First-principles data

Crystal, Functional, Remark, Result
Zn0.1875Cd0.8125S/Al0.1875Ga0.8125As on Al0.1875Ga0.8125As(110), HSE06 + spin-orbit coupling, this method failed a lab check: barrier for electrons, conduction band lineup (second layer measured from the first layer) 0.653 eV
hexagonal Ta2AlC(0001) on top of hexagonal MoS2(0001), r²SCAN+rVV10, this method failed a lab check: work of separation, work of separation (WoS) 2.36 J/m^2
ZrSi deposited on AlP(110), r²SCAN with HSE06 band edges, this method failed a lab check: a barrier's change between two contacts on one III–V crystal; this method failed a lab check: a barrier's change between two nitrides or other such compounds on Si or Ge, electron injection barrier 0.862 eV; hole injection barrier 1.40 eV
I4/mmm Bi2O2Se(101) on C2/m Gd3BiO3(001), r²SCAN+rVV10, -, work of separation (WoS) 1.97 J/m^2; shortest interatomic distance across the interface 2.25 Å; interface dipole Δ 0.593 eV